Crystal, Symmetry, Functional, ΔE_mix vs. P-43m AlGa3P4 and P-43m AlGa3As4 [meV atom⁻¹]
AlGa3AsP3, R3m, DFT (PBE), 6.133